When an O atom (of a hydroxyl; neighbours Ga at 2.08 Å (which has 6 O), In at 2.11 Å (5 O), In at 2.46 Å (5 O); H at 0.969 Å; 0.97 Å from the defect) at interstitial H (charge -1; as a hydroxyl; nearest metals In at 2.4 Å, Ga at 2.5 Å, Ga at 2.7 Å, In at 2.8 Å and In at 2.8 Å) in amorphous 1:4:1 indium-gallium-zinc oxide is calculated with LAK ΔSCF on r²SCAN geometries (remark: a learned potential made the glass; metals trap two of the electrons, and in HSE06 such forms are almost never as stable as charge +1; includes a lasting rearrangement of the glass; without the cell's charged background, about 0.2 eV higher per unit of positive charge), the O 1s chemical shift in binding energy, referenced to the average of all O sites in the defect-free film is 1.01 eV.
We ran HSE06 ΔSCF on a Si atom (bonded to 1 H at 1.48 Å, 2 Si at 2.34 to 2.36 Å and 1 Ge at 2.39 Å; bonded to the added H; 1.5 Å into the Si0.75Ge0.25 from the Si0.75Ge0.25/SiO2 interface at the channel's upper face) at a Si vacancy with added 3 H (charge +1; 2.9 Å into the Si0.75Ge0.25 from the Si0.75Ge0.25/SiO2 interface at the channel's upper face) in a stack of HfO<sub>2</sub>/SiO<sub>2</sub>/Si<sub>0.75</sub>Ge<sub>0.25</sub>(001) (channel strained to Si) (remark: atoms' shifts narrowly missed their lab check; one small model of the interface; the alloy is an ordered stand-in; the frozen core made Si's shifts 12% too large in test molecules) and found that its Si 2p CLS vs. the same atom with the defect absent is 0.07 eV.
We ran HSE06 ΔSCF on an added O atom (bonded to 3 Al at 1.80 to 1.91 Å; 2.8 Å into the amorphous Al2O3 from the interface) at interstitial O (charge -2; 2.8 Å into the amorphous Al2O3 from the interface) in a stack of a-Al<sub>2</sub>O<sub>3</sub>/a-InGa<sub>3</sub>Zn<sub>2</sub>O<sub>8</sub> stack (remark: atoms' shifts narrowly missed their lab check; one small model of the interface; includes a wider rearrangement of the stack) and found that its O 1s chemical shift from the average binding energy in the bulk-like region of the amorphous Al<sub>2</sub>O<sub>3</sub> in the absence of the defect is -2.46 eV.
We ran r2SCAN on O-site N in anatase titanium(IV) oxide [I4<sub>1</sub>/amd, No. 141] (total spin moment of 2 μB in the +3 charge state and 1 μB in the +2 charge state, with a metastable structure in the +2 charge state) (remark: one charge is never the lowest (negative U); such values missed their lab check) and found that its Franck–Condon energy E<sub>FC</sub> in final charge state +3, from the ground-state geometry of initial charge state +2 is 1.16 eV, its S (q = +3, from the q = +2 geometry) is 28, its 1D effective phonon energy ħΩ, charge +3, +3/+2 CCD is 35 meV, its Franck–Condon energy E<sub>FC</sub> in final charge state +2, from the ground-state geometry of initial charge state +3 is 1.19 eV, its S (q = +2, from the q = +3 geometry) is 26 and its 1D effective phonon energy ħΩ, charge +2, +3/+2 CCD is 41 meV.